1. V4Se7S (space group P3m1), collinear AFM, moments changing sign from one (0001) plane to the next: r2SCAN+D3(BJ) electronic density of states near the Fermi level (within about 0.4 eV) 0.467 states/eV per atom, maximum spin magnetic moment on a single atom 1.268 Bohr magnetons, energy relative to the solution obtained from ferromagnetic initial spins 6.18 meV per V atom
2. Ti3Re8Al (space group P3m1), -3% (0001) biaxial strain: GGA-PBEsol (remark: doubtful: the average over energy may be far from the value at the Fermi level itself, and can even change the other way) electronic density of states near the Fermi level (within about 0.4 eV) 0.783 states/eV per atom
3. TaNb6WC4 (space group P3m1), -1% (0001) biaxial strain: GGA-PBEsol electronic density of states near the Fermi level (within about 0.4 eV) 0.438 states/eV per atom, strain energy per atom 4.575 meV atom⁻¹, half-trace of the in-plane stress tensor (compression negative) -5.553 GPa
4. Ni5In2 (space group Cccm), +3% (001) biaxial strain, out-of-plane dimension fixed: HSE electronic density of states near the Fermi level (within about 0.4 eV) 0.492 states/eV per atom, strain energy per atom 23.46 meV atom⁻¹, half-trace of the in-plane stress tensor (compression negative) 8.579 GPa
5. MnH2 (space group I4/mmm), under 10 GPa: rVV10 (remark: not the ground state) electronic density of states near the Fermi level (within about 0.4 eV) 0.888 states/eV per atom, maximum spin magnetic moment on a single atom 0.000 Bohr magnetons
6. Cr4BC (space group P4/mbm): GGA-PBEsol electronic density of states near the Fermi level (within about 0.4 eV) 0.839 states/eV per atom, shear modulus (VRH average) 176.3 GPa, Young's modulus (Voigt–Reuss–Hill average) 449.4 GPa, single-crystal elastic constant C11 565.6 GPa, single-crystal elastic constant C12 213.6 GPa, single-crystal elastic constant C13 229.4 GPa
7. Ni5Cu3In4 (space group P3m1), under 16 GPa: GGA-PBEsol electronic density of states near the Fermi level (within about 0.4 eV) 0.490 states/eV per atom
8. Ta2SnS6 (space group C2/m): SG4 electronic density of states near the Fermi level (within about 0.4 eV) 0.161 states/eV per atom
9. HfFe4Al8 (space group I4/mmm), under 10 GPa: TASK electronic density of states near the Fermi level (within about 0.4 eV) 0.407 states/eV per atom, spin polarization around the Fermi energy -29.07 %, maximum spin magnetic moment on a single atom 1.856 Bohr magnetons
10. Cd4MnPd5 (space group P4/mmm), non-spin-polarized: DFT-LDA electronic density of states near the Fermi level (within about 0.4 eV) 0.682 states/eV per atom, total energy relative to the ferromagnetically initialized calculation 871.3 meV per Mn atom
11. FeMoO4 (space group Cmcm): r²SCAN electronic density of states near the Fermi level (within about 0.4 eV) 0.212 states/eV per atom, spin polarization around the Fermi energy -99.72 %, maximum spin magnetic moment on a single atom 3.623 Bohr magnetons
12. Cd2SSe (space group Pmmn): GGA-PBEsol (remark: doubtful: it relaxed to a cell whose proportions differ from the given one's by over 8%) electronic density of states near the Fermi level (within about 0.4 eV) 0.263 states/eV per atom, ΔE vs. I41/amd order -1.950 meV atom⁻¹
13. LaCe2Fe3Ge9 (space group Fmm2), +1.5% (001) biaxial strain: r2SCAN+rVV10 electronic density of states near the Fermi level (within about 0.4 eV) 1.196 states/eV per atom
14. Mn5Ge2 (space group C2/c): BLYP electronic density of states near the Fermi level (within about 0.4 eV) 1.100 states/eV per atom, spin polarization around the Fermi energy -18.65 %, maximum spin magnetic moment on a single atom 3.211 Bohr magnetons; vs lab value: Mn5Ge2 (κ): ordered moment 2.02 μB (for Mn, second Mn sublattice)
15. Zr2TaMoGe2 (space group Pmc21): GGA-PBEsol electronic density of states near the Fermi level (within about 0.4 eV) 0.338 states/eV per atom
16. CuSn2O3 (space group P4mm), uniaxial strain ∥ [110]: -1.5%: rev-vdW-DF2 electronic density of states near the Fermi level (within about 0.4 eV) 0.277 states/eV per atom, strain energy per atom 2.056 meV atom⁻¹, uniaxial stress σ (positive in tension) -2.531 GPa
17. PuB12 (space group Fm-3m), under uniaxial strain of +3% in the [001] direction, other dimensions fixed: DFT-LDA electronic density of states near the Fermi level (within about 0.4 eV) 0.306 states/eV per atom, spin polarization around the Fermi energy 35.81 %, maximum spin magnetic moment on a single atom 4.229 Bohr magnetons
18. Mn3NbZn8 (space group P3m1), at 10 GPa: vdW-DF2 electronic density of states near the Fermi level (within about 0.4 eV) 0.624 states/eV per atom, spin polarization around the Fermi energy -30.15 %
19. Al3B3N5Sb (space group Cm), under 2.5 GPa: r2SCAN+D3(BJ) (remark: doubtful: the k-mesh, or the interpolation on it, may be too coarse) electronic density of states near the Fermi level (within about 0.4 eV) 0.145 states/eV per atom
20. CsMnFeCl6 (space group P-31m): r²SCAN (remark: doubtful: the run may have ended in a false, metastable or unconverged electronic or spin state) electronic density of states near the Fermi level (within about 0.4 eV) 0.526 states/eV per atom, spin polarization around the Fermi energy -16.89 %, maximum spin magnetic moment on a single atom 4.281 Bohr magnetons, ΔE vs. P312 order 27.37 meV atom⁻¹
21. MnNi5Ga6 (space group Immm), +2% (001) biaxial strain, out-of-plane dimension fixed: HSE (remark: not the ground state; doubtful: it relaxed to a cell whose proportions differ from the given one's by over 8%) electronic density of states near the Fermi level (within about 0.4 eV) 0.271 states/eV per atom, spin polarization around the Fermi energy -8.04 %, maximum spin magnetic moment on a single atom 4.183 Bohr magnetons, strain energy per atom 9.287 meV atom⁻¹, half-trace of the in-plane stress tensor (compression negative) 5.506 GPa
22. VMo2TaSe8 (space group P3m1): PBEsol+SOC electronic density of states near the Fermi level (within about 0.4 eV) 0.312 states/eV per atom, maximum spin magnetic moment on a single atom 0.889 Bohr magnetons, magnitude of the largest atomic orbital magnetic moment 0.008 Bohr magnetons
23. Ti2Ir2CoCuAl2 (space group P-4m2), parallel spins: HSE electronic density of states near the Fermi level (within about 0.4 eV) 0.390 states/eV per atom, spin polarization around the Fermi energy 33.11 %, maximum spin magnetic moment on a single atom 1.700 Bohr magnetons
24. CaAg2Se4 (space group I41/a): GAM electronic density of states near the Fermi level (within about 0.4 eV) 0.376 states/eV per atom